Simulation summary

HSE06 band edges on the r²SCAN+rVV10 line-up gives a polar Pca2_1 Hf<sub>0.5</sub>Zr<sub>0.5</sub>O<sub>2</sub>(001) slab between the Ti faces of two TiN(111) electrodes shorted together (ordered-alloy film 8 cation planes thick, rock-salt TiN strained to match it, abrupt single-domain model, polarization from the cubic fluorite reference, top interface with Ta taking the metal sites of the electrode's first plane, P pointing away from the top interface) (remark: this method missed its lab check; the film became distorted at an interface) an electron injection barrier at the electrode from which the polarization points away of 1.40 eV, an electron injection barrier at the electrode to which the polarization points of 0.81 eV, an E<sub>F</sub> − E<sub>V</sub> at the interface that the polarisation points away from of 4.34 eV and a hole barrier height for polarization directed toward the interface of 4.92 eV.
PBEsol with a finer k-mesh on r²SCAN+rVV10 geometries predicts that a capacitor at V = 0 (film: wurtzite Al<sub>0.67</sub>Sc<sub>0.33</sub>N (0001), both electrodes: TiN (111) with Ti termination) (8 cation planes thick, ordered alloy with zigzag chains of the rarer cation, rock-salt TiN strained to fit the film, abrupt single-domain model, with Hf in place of all the outermost cations at its top interface, polarized toward the top interface) (remark: the same calculation in HSE06 missed its lab check; the electrode is strained by up to 5.6%) has an electron injection barrier at the electrode from which the polarization points away of 0.33 eV, an electron injection barrier at the electrode to which the polarization points of 0.69 eV, an E<sub>F</sub> − E<sub>V</sub> at the interface that the polarisation points away from of 2.42 eV and a hole barrier height for polarization directed toward the interface of 2.06 eV.